Calculated properties

* TiTeO4 (space group Cmmm, orthorhombic): SevenNet-l3i5 (machine-learned potential) bulk modulus 159 GPa
* Ir2ZnB2 (space group I4/mmm, tetragonal), under biaxial strain of -2.4% in the (001) plane: PBE calculated E_gap 0.0 eV
* Zn5Si (space group R32): PBE density of states within about 0.2 eV of the Fermi energy 0.241 states/eV per atom
* BiScSe2Te, sheet: WC calculated lowest direct bandgap 1.660 eV
* SrCaPt3O8 (space group R3m, rhombohedral), -0.8% strain applied along the [11-20] axis: PBE (remark: doubtful: the k-points may have missed a band edge, or a crossing of bands) me* 2.18 m_0
* ordered MoS0.25Te1.75 (space group Pm, monoclinic), [100]–[001] shear strain: +3.6%: rev-vdW-DF2 E_strain 1.843 meV atom⁻¹, shear stress 0.663 GPa
* GaVS2Se2 (space group P2/m, monoclinic), [010]–[100] shear strain: +3.6%: PBE+D3(BJ) density of states within about 0.2 eV of the Fermi energy 0.516 states/eV per atom, spin polarization near the Fermi level 23.88 %, maximum atom-resolved spin moment 0.468 μB, E_strain 0.868 meV atom⁻¹, shear stress 0.406 GPa
* VRuSi (space group F-43m, cubic), lattice parameters set to VNiSi values: PBEsol lowest Γ-point phonon frequency excluding acoustic modes (imaginary reported as negative) 281.0 cm^-1
* Mn2SSe (space group P-6m2), at 20 GPa: PBE net magnetization 0.0 μ_B/atom
* Fe7Ru (space group Im-3m, cubic): PBEsol density ρ 8.976 g/cc, average nearest-neighbor distance ⟨dNN⟩ 2.454 angstrom, lattice parameter along the a axis 5.667 angstrom, mean bond length between the Ru site and its 8 nearest neighbours 2.454 angstrom
* ZnSnAl4O8 (space group C2/m, monoclinic): PBEsol density ρ 4.705 g/cc, average nearest-neighbor distance ⟨dNN⟩ 1.894 angstrom, lattice parameter along the a axis 10.09 angstrom, unit-cell parameter b 6.019 angstrom, unit cell dimension c 5.810 angstrom, interaxial angle β in the conventional cell 122.8 °
* NdGeSi (space group Imma): PBE lattice parameter along the a axis 4.136 angstrom, unit-cell parameter b 4.284 angstrom, unit cell dimension c 14.75 angstrom, density ρ 6.227 g/cc, average nearest-neighbor distance ⟨dNN⟩ 2.664 angstrom, minimum distance from Si to its nearest neighbors 2.364 angstrom